DFT results

crystal	case	theory	remark	result
c-ZnS:Br (F-43m) with Br_S on 6.25% of S sites, 1.6×10²¹ cm⁻³	neutral dopants arranged periodically, fixed undoped r2SCAN cell, without spin-orbit interaction	TASK on r2SCAN geometries	not checked against measurements	spectral weight kept by the unfolded band (at the Fermi surface) 67 %; share of the band on Br (at the Fermi surface) 0.8 %; share of the band on the replaced atom before doping (at the Fermi surface) 3.2 %
F-43m phase of GaP with Ge-for-P substitution at 6.25% of the P positions (doping level 1.5×10²¹ cm⁻³)	neutral dopants arranged periodically, fixed undoped r2SCAN cell, without spin-orbit interaction	LAK on r2SCAN geometries	not checked against measurements	spectral weight kept by the unfolded band (at the Fermi surface) 61 %; share of the band on Ge (at the Fermi surface) 17 %; share of the band on the replaced atom before doping (at the Fermi surface) 4.5 %
c-BN:O (F-43m) with O_N on 6.25% of N sites, 5.3×10²¹ cm⁻³	neutral dopants arranged periodically, fixed undoped r2SCAN cell, without spin-orbit interaction	LAK on r2SCAN geometries	not checked against measurements	spectral weight kept by the unfolded band (at the Fermi surface) 66 %; share of the band on O (at the Fermi surface) 9.3 %; share of the band on the replaced atom before doping (at the Fermi surface) 2.0 %
MgZnO2 in space group Pmc2₁ doped to 2.6×10²¹ cm⁻³ with In on the Zn sublattice (12.5% of sites)	ordered alloy, periodic dopants in charge state q = 0, undoped lattice parameters from r2SCAN, w/o SOC	TASK on r2SCAN geometries	not checked against measurements	spectral weight kept by the unfolded band (at the Fermi surface) 65 %; share of the band on In (at the Fermi surface) 28 %; share of the band on the replaced atom before doping (at the Fermi surface) 4.3 %